Relaxed structures from a DFT study of an adlayer of HfCp on Si-terminated HfSi(210) (axes b < c < a)

They can include metastable forms and reference structures, such as a clean host or a free molecule. Learned potentials proposed many of the starting structures, and made any amorphous part.

A slab (C45H45Hf57Si48), relaxed in rev-vdW-DF2 with the first 40 atoms held:
195
Lattice="14.6273 0 0 -0.3528 14.6231 0 0 0 25" pbc="T T F"
Si 0.354 1.42 6
Si 6.852 2.216 6
Si 11.236 5.076 6
Si 3.107 5.872 6
Si 7.491 8.732 6
Si 13.99 9.527 6
Si 3.746 12.387 6
Si 10.244 13.183 6
Hf 12.425 0.544 6.156
Hf 2.293 3.295 6.156
Hf 8.68 4.2 6.156
Hf 13.176 6.951 6.156
Hf 4.935 7.856 6.156
Hf 9.431 10.607 6.156
Hf 1.19 11.512 6.156
Hf 5.686 14.262 6.156
Hf 9.094 0.878 6.669
Hf 13.59 3.629 6.669
Hf 5.349 4.534 6.669
Hf 9.845 7.285 6.669
Hf 1.604 8.19 6.669
Hf 6.1 10.94 6.669
Hf 12.486 11.846 6.669
Hf 2.355 14.596 6.669
Si 4.535 1.957 6.825
Si 11.034 2.753 6.825
Si 0.79 5.613 6.825
Si 7.289 6.409 6.825
Si 11.673 9.269 6.825
Si 3.543 10.065 6.825
Si 7.928 12.925 6.825
Si -0.201 13.721 6.825
Si 4.901 0.217 8.543
Si 9.285 3.077 8.543
Si 1.156 3.873 8.543
Si 5.54 6.732 8.543
Si 12.038 7.528 8.543
Si 1.795 10.388 8.543
Si 8.293 11.184 8.543
Si 12.677 14.044 8.543
Hf 0.362 1.282 8.738
Hf 6.716 2.225 8.723
Hf 11.219 4.946 8.744
Hf 7.496 8.591 8.722
Hf 13.851 9.552 8.698
Hf 10.111 13.168 8.719
Hf 2.979 5.837 8.807
Hf 3.719 12.258 8.767
Hf 7.92 5.279 9.183
Hf 14.271 6.222 9.179
Hf 6.785 13.518 9.192
Si 9.095 0.779 9.332
Hf 11.663 1.638 9.281
Hf 3.404 2.565 9.3
Si 13.493 3.622 9.347
Si 1.607 8.089 9.347
Hf 4.17 8.943 9.272
Hf 10.544 9.854 9.255
Si 5.996 10.927 9.347
Hf 0.441 12.61 9.289
Si 5.321 4.446 9.375
Si 9.75 7.255 9.354
Si 12.479 11.755 9.358
Si 2.269 14.58 9.392
Si 7.376 1.118 11.04
Si -0.158 8.453 10.998
Si 13.791 1.872 11.088
Si 6.321 9.173 11.068
Si 10.736 11.989 11.077
Hf 4.824 0.237 11.162
Hf 9.299 2.969 11.223
Hf 5.54 6.621 11.21
Hf 11.904 7.608 11.171
Hf 12.611 13.93 11.242
Hf 1.01 3.877 11.3
Si 10.101 5.586 11.274
Hf 1.806 10.269 11.26
Hf 8.156 11.147 11.33
Si 2.626 12.903 11.33
Si 3.635 4.704 11.42
Hf 9.391 14.254 11.63
Hf 6.05 3.295 11.666
Hf 12.384 4.233 11.7
Hf 2.191 6.974 11.704
Hf 8.589 7.904 11.658
Hf 13.111 10.627 11.678
Hf 4.928 11.539 11.72
Hf 1.458 0.669 11.768
Si 14.189 6.234 11.846
Si 7.796 5.265 11.879
Si 6.75 13.504 11.871
Si 3.533 2.357 12.141
Si 0.297 12.621 12.11
Si 11.554 1.634 12.237
Si 4.09 8.921 12.204
Si 10.557 9.735 12.163
Hf 7.881 0.946 13.587
H 11.09 4.583 13.557
Hf 0.127 8.463 13.576
H 3.858 11.854 13.59
Hf 14.099 2.191 13.699
H 8.82 6.972 13.721
Hf 6.549 9.372 13.681
H 1.85 10.859 13.713
Hf 10.174 12.059 13.655
H 1.554 14.576 13.949
H 6.222 6.247 13.99
H 13.272 14.004 14.049
Hf 2.213 3.635 14.122
H 6.423 3.792 14.053
H 9.108 3.862 14.114
H 13.7 11.049 14.123
C 0.96 0.526 14.228
Hf 14.257 5.256 14.187
H 3.282 6.605 14.243
C 4.749 12.112 14.23
Hf 7.122 12.413 14.167
C 11.853 4.891 14.309
H 11.61 7.124 14.313
C 8.037 7.545 14.267
H 4.498 14.342 14.374
C 6.706 7.059 14.529
C 1.256 10.366 14.504
C 7.067 3.066 14.571
C 8.489 3.144 14.648
C 12.004 6.226 14.794
C -0.187 10.597 14.829
C 4.904 13.423 14.8
C 13.995 14.412 14.79
C 3.087 5.787 14.942
C 1.227 1.71 15.146
C 5.391 11.152 15.137
Hf 0.9 12.715 15.11
H 5.089 4.818 15.183
H 5.003 10.114 15.228
H 12.283 2.923 15.301
C 12.479 4.001 15.259
C 8.328 8.529 15.26
H 2.736 8.875 15.328
H 9.271 9.059 15.327
C 1.713 9.241 15.292
C 6.637 2.031 15.448
C 4.036 4.858 15.433
H 10.887 14.459 15.433
H 2.272 1.78 15.545
C 1.807 5.496 15.544
H 5.6 1.736 15.609
C 8.934 2.155 15.556
H 1.008 6.288 15.563
C 6.171 7.799 15.608
C 14.082 9.504 15.716
C 11.493 12.317 15.725
H 12.581 12.351 15.655
C 10.619 13.432 15.666
C 13.818 0.722 15.791
H 9.97 1.959 15.823
C 10.698 11.143 15.911
C 9.286 12.961 15.859
C 12.737 6.174 16.007
H 5.182 7.664 16.044
C 0.615 8.761 16.041
H 11.07 10.128 16.017
C 9.339 11.55 16.036
C 5.603 13.292 16.023
H 8.412 13.607 15.99
C 7.794 1.47 16.061
C 0.085 1.74 16.07
C 7.185 8.697 16.065
H 13.086 9.34 16.12
C 5.901 11.929 16.248
H 12.882 0.573 16.327
C 13.019 4.814 16.303
H 8.503 10.915 16.306
C 3.386 4.029 16.389
C 2.042 4.446 16.502
H 3.208 14.238 16.549
H 13.006 7.027 16.625
H 3.353 11.523 16.595
H 5.845 14.105 16.701
H 7.815 0.707 16.833
H 14.566 2.485 16.848
H 0.659 7.953 16.768
C 2.415 13.552 16.829
H 7.081 9.38 16.905
C 2.496 12.129 16.873
H 3.864 3.237 16.963
H 6.416 11.541 17.125
H 1.297 4.008 17.158
H 13.547 4.461 17.186
C 1.252 11.64 17.348
C 1.123 13.922 17.283
H 1.108 0.31 17.388
H 0.989 10.597 17.472
C 0.391 12.742 17.571
H 13.989 12.693 17.919

A slab (C45H45Hf57Si48), relaxed in rev-vdW-DF2 with the first 40 atoms held:
195
Lattice="14.6273 0 0 -0.3528 14.6231 0 0 0 25" pbc="T T F"
Si 0.354 1.42 6
Si 6.852 2.216 6
Si 11.236 5.076 6
Si 3.107 5.872 6
Si 7.491 8.732 6
Si 13.99 9.527 6
Si 3.746 12.387 6
Si 10.244 13.183 6
Hf 12.425 0.544 6.156
Hf 2.293 3.295 6.156
Hf 8.68 4.2 6.156
Hf 13.176 6.951 6.156
Hf 4.935 7.856 6.156
Hf 9.431 10.607 6.156
Hf 1.19 11.512 6.156
Hf 5.686 14.262 6.156
Hf 9.094 0.878 6.669
Hf 13.59 3.629 6.669
Hf 5.349 4.534 6.669
Hf 9.845 7.285 6.669
Hf 1.604 8.19 6.669
Hf 6.1 10.94 6.669
Hf 12.486 11.846 6.669
Hf 2.355 14.596 6.669
Si 4.535 1.957 6.825
Si 11.034 2.753 6.825
Si 0.79 5.613 6.825
Si 7.289 6.409 6.825
Si 11.673 9.269 6.825
Si 3.543 10.065 6.825
Si 7.928 12.925 6.825
Si -0.201 13.721 6.825
Si 4.901 0.217 8.543
Si 9.285 3.077 8.543
Si 1.156 3.873 8.543
Si 5.54 6.732 8.543
Si 12.038 7.528 8.543
Si 1.795 10.388 8.543
Si 8.293 11.184 8.543
Si 12.677 14.044 8.543
Hf 0.362 1.282 8.738
Hf 6.716 2.225 8.724
Hf 11.219 4.946 8.744
Hf 7.496 8.591 8.722
Hf 13.852 9.551 8.698
Hf 10.111 13.168 8.718
Hf 2.979 5.837 8.806
Hf 3.719 12.258 8.767
Hf 7.92 5.279 9.183
Hf 14.272 6.223 9.179
Hf 6.785 13.518 9.192
Si 9.095 0.779 9.332
Hf 11.663 1.639 9.281
Hf 3.404 2.564 9.299
Si 13.494 3.622 9.348
Si 1.607 8.089 9.347
Hf 4.171 8.943 9.271
Hf 10.544 9.854 9.254
Si 5.997 10.927 9.347
Hf 0.442 12.61 9.289
Si 5.322 4.446 9.374
Si 9.75 7.255 9.354
Si 12.479 11.755 9.357
Si 2.269 14.579 9.392
Si 7.377 1.118 11.042
Si -0.157 8.454 10.998
Si 13.791 1.872 11.088
Si 6.321 9.173 11.067
Si 10.737 11.988 11.075
Hf 4.824 0.236 11.161
Hf 9.3 2.969 11.223
Hf 5.541 6.62 11.209
Hf 11.905 7.608 11.171
Hf 12.611 13.931 11.241
Hf 1.01 3.877 11.3
Si 10.101 5.586 11.274
Hf 1.807 10.269 11.261
Hf 8.157 11.147 11.33
Si 2.627 12.903 11.331
Si 3.635 4.704 11.419
Hf 9.393 14.254 11.629
Hf 6.05 3.295 11.664
Hf 12.385 4.234 11.701
Hf 2.192 6.974 11.704
Hf 8.59 7.904 11.658
Hf 13.111 10.627 11.677
Hf 4.929 11.539 11.721
Hf 1.458 0.669 11.767
Si 14.19 6.235 11.845
Si 7.796 5.264 11.88
Si 6.752 13.503 11.872
Si 3.534 2.357 12.139
Si 0.298 12.622 12.11
Si 11.555 1.635 12.238
Si 4.092 8.921 12.204
Si 10.558 9.736 12.163
Hf 7.891 0.941 13.589
H 11.094 4.593 13.561
Hf 0.131 8.464 13.576
H 3.862 11.867 13.592
Hf 14.101 2.194 13.699
H 8.818 6.967 13.72
Hf 6.55 9.371 13.68
H 1.856 10.865 13.708
Hf 10.18 12.061 13.654
H 1.555 14.578 13.947
H 6.218 6.247 13.99
Hf 2.217 3.637 14.12
H 6.434 3.78 14.073
H 9.119 3.859 14.106
H 13.705 11.035 14.121
H 13.275 14.006 14.05
C 0.962 0.529 14.228
Hf 14.263 5.259 14.187
H 3.29 6.604 14.24
C 4.753 12.118 14.235
Hf 7.129 12.41 14.166
C 11.857 4.9 14.313
H 11.619 7.134 14.312
C 8.036 7.542 14.267
H 4.513 14.349 14.383
C 6.704 7.059 14.528
C 1.264 10.366 14.498
C 7.085 3.06 14.588
C 8.508 3.139 14.646
C 12.011 6.237 14.794
C -0.178 10.597 14.833
C 4.917 13.427 14.806
C 13.999 14.416 14.79
C 3.095 5.787 14.94
C 1.23 1.713 15.145
C 5.394 11.154 15.136
Hf 0.903 12.714 15.108
H 5.096 4.815 15.18
H 5.003 10.117 15.224
H 12.286 2.934 15.308
C 12.482 4.011 15.264
C 8.33 8.525 15.259
H 2.751 8.877 15.312
H 9.276 9.051 15.327
C 1.727 9.242 15.283
C 4.042 4.857 15.431
H 10.88 14.457 15.445
H 2.275 1.781 15.543
C 6.667 2.022 15.468
C 8.965 2.148 15.547
C 1.815 5.498 15.543
H 5.633 1.726 15.642
H 1.016 6.29 15.562
C 6.171 7.8 15.607
H 12.594 12.36 15.647
C 14.098 9.501 15.719
C 11.507 12.319 15.72
C 10.624 13.426 15.671
C 13.822 0.725 15.791
H 10.005 1.953 15.8
C 10.721 11.137 15.904
C 9.295 12.943 15.865
C 12.746 6.186 16.006
H 5.183 7.667 16.045
C 0.635 8.759 16.037
H 11.101 10.124 16.001
C 9.36 11.532 16.037
C 5.618 13.29 16.028
H 8.416 13.581 16.003
C 7.833 1.461 16.065
C 0.089 1.743 16.07
C 7.187 8.696 16.064
H 13.106 9.336 16.132
C 5.91 11.925 16.249
H 12.886 0.576 16.328
C 13.025 4.826 16.306
H 8.53 10.89 16.306
C 3.391 4.029 16.387
C 2.048 4.447 16.5
H 13.017 7.039 16.623
H 3.343 11.504 16.604
H 3.224 14.219 16.55
H 5.868 14.1 16.706
H 7.864 0.697 16.836
H -0.057 2.489 16.848
H 0.684 7.952 16.765
C 2.422 13.543 16.828
H 7.085 9.379 16.905
C 2.489 12.118 16.876
H 3.867 3.235 16.961
H 6.427 11.531 17.121
H 1.302 4.011 17.157
H 13.554 4.474 17.189
C 1.24 11.642 17.349
C 1.131 13.925 17.277
H 1.125 0.316 17.378
H 0.968 10.602 17.476
C 0.389 12.752 17.568
H 13.985 12.713 17.913

A slab (C45H45Hf57Si48), relaxed in rev-vdW-DF2 with the first 40 atoms held:
195
Lattice="14.6273 0 0 -0.3528 14.6231 0 0 0 25" pbc="T T F"
Si 0.354 1.42 6
Si 6.852 2.216 6
Si 11.236 5.076 6
Si 3.107 5.872 6
Si 7.491 8.732 6
Si 13.99 9.527 6
Si 3.746 12.387 6
Si 10.244 13.183 6
Hf 12.425 0.544 6.156
Hf 2.293 3.295 6.156
Hf 8.68 4.2 6.156
Hf 13.176 6.951 6.156
Hf 4.935 7.856 6.156
Hf 9.431 10.607 6.156
Hf 1.19 11.512 6.156
Hf 5.686 14.262 6.156
Hf 9.094 0.878 6.669
Hf 13.59 3.629 6.669
Hf 5.349 4.534 6.669
Hf 9.845 7.285 6.669
Hf 1.604 8.19 6.669
Hf 6.1 10.94 6.669
Hf 12.486 11.846 6.669
Hf 2.355 14.596 6.669
Si 4.535 1.957 6.825
Si 11.034 2.753 6.825
Si 0.79 5.613 6.825
Si 7.289 6.409 6.825
Si 11.673 9.269 6.825
Si 3.543 10.065 6.825
Si 7.928 12.925 6.825
Si -0.201 13.721 6.825
Si 4.901 0.217 8.543
Si 9.285 3.077 8.543
Si 1.156 3.873 8.543
Si 5.54 6.732 8.543
Si 12.038 7.528 8.543
Si 1.795 10.388 8.543
Si 8.293 11.184 8.543
Si 12.677 14.044 8.543
Hf 0.361 1.283 8.737
Hf 6.715 2.226 8.723
Hf 11.218 4.947 8.744
Hf 7.495 8.591 8.722
Hf 13.85 9.552 8.699
Hf 10.111 13.167 8.721
Hf 2.979 5.837 8.807
Hf 3.718 12.259 8.765
Hf 7.919 5.279 9.183
Hf 14.27 6.222 9.179
Hf 6.783 13.518 9.191
Si 9.094 0.778 9.332
Hf 11.661 1.638 9.28
Hf 3.404 2.565 9.302
Si 13.492 3.622 9.347
Si 1.605 8.089 9.347
Hf 4.169 8.942 9.271
Hf 10.543 9.855 9.258
Si 5.996 10.926 9.346
Hf 0.439 12.61 9.289
Si 5.321 4.446 9.377
Si 9.749 7.256 9.354
Si 12.477 11.755 9.361
Si 2.267 14.58 9.392
Si 7.373 1.117 11.037
Si -0.158 8.453 10.998
Si 13.789 1.873 11.086
Si 6.318 9.173 11.067
Si 10.734 11.991 11.086
Hf 4.821 0.238 11.162
Hf 9.296 2.97 11.221
Hf 5.538 6.621 11.21
Hf 11.903 7.61 11.172
Hf 12.609 13.933 11.241
Hf 1.008 3.877 11.299
Si 10.098 5.587 11.271
Hf 1.804 10.271 11.253
Hf 8.152 11.148 11.33
Si 2.622 12.904 11.326
Si 3.633 4.704 11.424
Hf 9.386 14.257 11.634
Hf 6.05 3.293 11.67
Hf 12.38 4.234 11.698
Hf 2.188 6.974 11.705
Hf 8.588 7.906 11.658
Hf 13.111 10.626 11.681
Hf 4.921 11.537 11.718
Hf 1.455 0.67 11.769
Si 14.187 6.234 11.846
Si 7.794 5.266 11.88
Si 6.745 13.502 11.869
Si 3.53 2.358 12.147
Si 0.296 12.623 12.111
Si 11.55 1.637 12.236
Si 4.086 8.92 12.204
Si 10.555 9.738 12.168
Hf 7.866 0.95 13.584
H 11.076 4.587 13.552
Hf 0.124 8.464 13.574
H 3.827 11.827 13.574
Hf 14.093 2.193 13.694
H 8.82 6.976 13.724
Hf 6.544 9.373 13.68
H 1.811 10.845 13.711
Hf 10.143 12.059 13.665
H 6.378 3.789 14.035
H 6.223 6.247 13.991
H 13.259 14.011 14.04
H 1.542 14.571 13.959
Hf 2.202 3.64 14.124
H 9.065 3.873 14.138
H 13.672 11.081 14.135
C 0.95 0.526 14.231
Hf 14.241 5.26 14.19
C 4.709 12.096 14.224
Hf 7.086 12.414 14.168
C 11.835 4.898 14.306
H 3.262 6.616 14.254
H 11.597 7.132 14.3
C 8.036 7.548 14.27
H 4.444 14.324 14.361
C 6.705 7.061 14.53
C 1.226 10.382 14.528
C 7.02 3.06 14.553
C 8.441 3.151 14.66
C 11.987 6.236 14.786
C -0.226 10.592 14.821
C 4.85 13.408 14.793
C 13.979 14.418 14.785
C 3.07 5.794 14.95
C 1.214 1.712 15.148
C 5.355 11.143 15.133
Hf 0.878 12.717 15.125
H 5.076 4.831 15.187
H 4.98 10.1 15.218
H 12.262 2.934 15.305
C 12.454 4.012 15.263
C 8.323 8.535 15.262
H 9.267 9.066 15.33
C 1.675 9.252 15.314
C 6.582 2.021 15.423
C 4.022 4.868 15.438
H 2.699 8.892 15.366
H 10.821 14.483 15.434
H 5.544 1.719 15.563
H 2.255 1.78 15.554
C 8.875 2.164 15.575
C 1.792 5.498 15.552
H 0.989 6.286 15.574
C 6.167 7.8 15.607
C 14.036 9.501 15.705
C 11.459 12.351 15.733
H 12.546 12.397 15.663
C 10.57 13.452 15.669
C 13.798 0.729 15.781
H 9.907 1.977 15.864
C 10.68 11.166 15.929
C 9.243 12.963 15.863
C 12.715 6.188 16.002
H 5.179 7.664 16.043
C 0.569 8.764 16.046
H 11.065 10.157 16.044
C 5.549 13.284 16.017
H 8.36 13.599 15.991
C 7.731 1.469 16.058
C 0.066 1.746 16.066
C 7.179 8.701 16.064
H 13.035 9.327 16.09
C 9.316 11.555 16.052
C 5.855 11.923 16.245
H 12.856 0.584 16.308
C 12.993 4.828 16.305
H 8.488 10.91 16.324
C 3.375 4.033 16.391
C 2.029 4.445 16.505
H 12.982 7.042 16.618
H 3.19 14.207 16.6
H 3.291 11.492 16.654
H 5.784 14.1 16.694
H 7.744 0.705 16.829
H 14.543 2.493 16.842
H 0.606 7.954 16.773
H 7.072 9.384 16.904
C 2.437 12.111 16.915
C 2.38 13.536 16.865
H 3.854 3.238 16.962
H 6.371 11.538 17.123
H 1.285 4.003 17.16
H 13.517 4.477 17.192
C 1.085 13.927 17.294
H 1.085 0.321 17.39
C 1.177 11.644 17.369
H 0.895 10.605 17.491
C 0.33 12.76 17.573
H 13.92 12.728 17.903

A slab (C50H50Hf58Si48), relaxed in rev-vdW-DF2 with the first 40 atoms held:
206
Lattice="14.6273 0 0 -0.3528 14.6231 0 0 0 25" pbc="T T F"
Si 0.354 1.42 6
Si 6.852 2.216 6
Si 11.236 5.076 6
Si 3.107 5.872 6
Si 7.491 8.732 6
Si 13.99 9.527 6
Si 3.746 12.387 6
Si 10.244 13.183 6
Hf 12.425 0.544 6.156
Hf 2.293 3.295 6.156
Hf 8.68 4.2 6.156
Hf 13.176 6.951 6.156
Hf 4.935 7.856 6.156
Hf 9.431 10.607 6.156
Hf 1.19 11.512 6.156
Hf 5.686 14.262 6.156
Hf 9.094 0.878 6.669
Hf 13.59 3.629 6.669
Hf 5.349 4.534 6.669
Hf 9.845 7.285 6.669
Hf 1.604 8.19 6.669
Hf 6.1 10.94 6.669
Hf 12.486 11.846 6.669
Hf 2.355 14.596 6.669
Si 4.535 1.957 6.825
Si 11.034 2.753 6.825
Si 0.79 5.613 6.825
Si 7.289 6.409 6.825
Si 11.673 9.269 6.825
Si 3.543 10.065 6.825
Si 7.928 12.925 6.825
Si -0.201 13.721 6.825
Si 4.901 0.217 8.543
Si 9.285 3.077 8.543
Si 1.156 3.873 8.543
Si 5.54 6.732 8.543
Si 12.038 7.528 8.543
Si 1.795 10.388 8.543
Si 8.293 11.184 8.543
Si 12.677 14.044 8.543
Hf 0.361 1.278 8.722
Hf 6.714 2.241 8.696
Hf 2.973 5.861 8.726
Hf 7.499 8.595 8.735
Hf 13.852 9.548 8.707
Hf 3.725 12.258 8.744
Hf 11.207 4.948 8.764
Hf 10.111 13.154 8.799
Hf 14.275 6.209 9.187
Hf 6.782 13.536 9.175
Si 9.097 0.781 9.347
Hf 11.661 1.632 9.272
Hf 3.405 2.541 9.255
Si 13.486 3.619 9.345
Hf 7.927 5.298 9.29
Si 1.608 8.086 9.343
Hf 4.171 8.946 9.272
Hf 10.536 9.876 9.289
Si 5.999 10.935 9.344
Hf 0.427 12.595 9.267
Si 5.336 4.442 9.359
Si 9.756 7.267 9.388
Si 12.451 11.766 9.364
Si 2.258 14.566 9.367
Si 7.334 1.144 10.994
Si -0.132 8.438 11.014
Si 13.816 1.865 11.062
Si 3.596 4.682 11.082
Si 6.302 9.184 11.085
Hf 4.773 0.284 11.162
Hf 5.477 6.618 11.235
Hf 11.949 7.559 11.15
Hf 1.814 10.266 11.223
Hf 12.678 13.936 11.197
Hf 9.294 2.963 11.264
Hf 1.013 3.865 11.322
Si 10.114 5.594 11.329
Hf 8.147 11.193 11.288
Si 2.617 12.893 11.277
Si 10.771 12.02 11.405
Hf 13.174 10.621 11.625
Hf 1.457 0.604 11.703
Hf 5.975 3.316 11.677
Hf 12.423 4.243 11.72
Hf 2.243 6.94 11.674
Hf 4.899 11.55 11.696
Hf 9.334 14.286 11.706
Hf 8.593 7.986 11.762
Si 6.706 13.55 11.84
Si 14.229 6.226 11.869
Si 7.786 5.316 12.109
Si 10.669 9.675 12.121
Si 0.326 12.586 12.08
Si 11.574 1.621 12.191
Si 3.44 2.396 12.156
Si 4.072 8.948 12.214
Hf 7.642 1.171 13.569
H 11.355 4.698 13.586
Hf 0.27 8.4 13.598
H 1.805 10.737 13.646
H 3.609 11.984 13.598
Hf 14.033 2.069 13.673
H 9.378 3.585 13.696
Hf 3.06 4.632 13.659
Hf 6.619 9.521 13.692
H 13.299 13.844 13.791
H 9.057 7.287 13.943
H 1.501 14.524 13.88
H 6.151 6.717 14.045
H 13.711 10.884 13.973
H 6.592 3.725 14.107
Hf 0.008 5.141 14.147
Hf 9.366 10.961 14.094
C 12.235 4.921 14.25
C 8.111 7.86 14.222
Hf 6.792 12.583 14.18
H 10.409 13.96 14.195
C 0.92 0.409 14.267
H 4.193 14.527 14.336
H 12.068 7.163 14.38
C 4.341 12.281 14.38
C 8.783 3.073 14.476
C 1.275 10.405 14.564
C 13.893 14.292 14.615
C 7.344 3.305 14.822
C 12.453 6.23 14.798
C 6.873 7.127 14.786
C -0.222 10.56 14.792
C 4.566 13.623 14.824
C 10.249 13.122 14.881
H 12.271 12.169 14.996
C 12.85 3.947 15.147
Hf 8.41 5.424 15.1
C 8.378 9.046 15.136
H 12.47 2.913 15.226
H 3.834 7.14 15.174
Hf 0.823 12.596 15.224
C 1.065 1.435 15.302
H 10.28 1.591 15.283
C 9.255 1.955 15.264
C 1.706 9.238 15.329
C 4.997 11.387 15.304
C 11.231 12.198 15.312
H 1.975 2.008 15.425
H 2.74 8.925 15.444
H 4.788 10.314 15.369
C 13.551 0.595 15.536
C 3.556 6.149 15.519
H 9.423 9.116 15.532
C 9.002 12.813 15.54
H 5.506 5.049 15.604
C 14.043 9.421 15.642
H 8.191 13.586 15.602
C 7 2.205 15.71
C 4.419 5.036 15.685
C 2.219 5.708 15.765
H 1.346 6.372 15.815
C 6.344 8.057 15.79
H 12.582 0.382 15.985
C 8.17 1.471 16.025
C 3.618 3.898 16.014
C 13.176 6.081 16.007
C 0.595 8.751 16.05
H 13.033 9.217 15.995
C 5.357 13.569 16.002
C 14.51 1.506 16.052
H 6.009 2.041 16.127
C 2.268 4.329 16.108
C 7.238 9.079 16.064
H 3.982 2.895 16.223
C 13.418 4.707 16.238
H 5.407 7.906 16.323
C 10.635 11.354 16.29
C 5.61 12.202 16.309
H 1.427 3.734 16.445
H 10.767 6.873 16.546
C 9.291 11.752 16.47
H 10.806 4.158 16.62
H 5.667 14.42 16.601
H 13.471 6.891 16.667
H 8.229 0.664 16.753
C 9.943 6.224 16.823
H 0.644 7.968 16.804
H 7.095 9.826 16.842
H 11.142 10.555 16.83
H 14.327 2.199 16.873
C 9.968 4.798 16.881
H 13.929 4.306 17.11
H 3.385 12.6 17.105
H 2.22 0.202 17.188
H 8.581 11.294 17.153
H 6.169 11.847 17.173
C 2.308 12.634 17.234
C 8.702 4.363 17.349
C 8.662 6.647 17.262
C 1.507 13.804 17.273
H 8.332 7.672 17.353
H 1.779 10.479 17.399
C 1.46 11.514 17.391
C 0.153 13.4 17.444
H 8.398 3.332 17.484
C 0.122 11.982 17.502
H 13.92 14.053 17.527
C 7.884 5.5 17.556
H 13.864 11.364 17.627
H 6.849 5.495 17.894
